DFT results

Rh (space group Fm-3m), randomly placed Br atoms on Rh sites, 5.8 per 100 lattice sites by PBEsol => shortest distance from Br to the nearest Br 3.01 Å, shortest distance from Br to the nearest Rh 2.46 Å, shortest distance from Rh to the nearest Rh 2.58 Å